clean Pt(111) surface, surface Pt atom (bonded to 9 Pt, and to 2 Si of the adsorbate; 0.2 Å above the adsorbate-free surface's top heavy atom) beside reacted Si2H6 (split into 2 × SiH (on Pt) and 4 × H (on Pt)), adsorption density 0.94 nm⁻² by r2SCAN on r2SCAN+rVV10 geometries (remark: other products may be lower) → Bader charge of Pt (ground state) -0.82 e, Bader charge of Pt (with the core hole, counting its charge) -0.64 e
Pt on Ru's site in amorphous Ru50Ta50, mean over sites by r2SCAN meta-GGA (remark: a learned potential made the glass) → Bader charge of Pt -1.35 e, Bader volume of Pt 18.9 Å³, magnetic moment of Pt 0 μB, distance from Pt to its nearest atom 2.59 Å
TaN [P-6m2], Pt on N's site by r2SCAN meta-GGA → Bader charge of Pt -1.22 e, magnetic moment of Pt 0 μB, relaxation volume 18.0 Å³, shortest Pt-Ta distance 2.41 Å, shortest Pt-N distance 2.96 Å
VN [P-6m2], Pt migration by the vacancy mechanism, on N's site, paired with a vacancy of N by r2SCAN meta-GGA → Bader charge of Pt (at the transition state) -1.03 e, magnetic moment of Pt (at the transition state) 0.03 μB, relaxation volume (at the transition state) 21.0 Å³, shortest Pt-V distance (at the transition state) 2.22 Å, shortest Pt-N distance (at the transition state) 2.37 Å
ZrC [#225], Pt diffusion by exchange with a vacancy, on the Zr sublattice, in a pair with one Zr vacancy by r2SCAN meta-GGA → Bader charge of Pt (at the transition state) -0.08 e, magnetic moment of Pt (at the transition state) 0 μB, relaxation volume (at the transition state) 0.9 Å³, shortest Pt-C distance (at the transition state) 2.19 Å
Ni3Si [#221], diffusion of interstitial Pt by r2SCAN meta-GGA → Bader charge of Pt (in the lowest state) -0.84 e, magnetic moment of Pt (in the lowest state) 0.02 μB, relaxation volume (in the lowest state) 24.3 Å³, shortest Pt-Ni distance (in the lowest state) 2.55 Å, shortest Pt-Si distance (in the lowest state) 2.55 Å
Pt on Ti's site in amorphous TiSi, mean over sites by r2SCAN meta-GGA (remark: a learned potential made the glass) → Bader charge of Pt -1.50 e, Bader volume of Pt 22.2 Å³, magnetic moment of Pt 0 μB, distance from Pt to its nearest atom 2.44 Å
CoSi2 [#225], added Pt atom, Co-site kick-out, with the displaced Co kept in the cell by r2SCAN meta-GGA → Bader charge of Pt -2.32 e, magnetic moment of Pt 0 μB, relaxation volume 11.8 Å³, shortest Pt-Si distance 2.47 Å, shortest Pt-Co distance 2.64 Å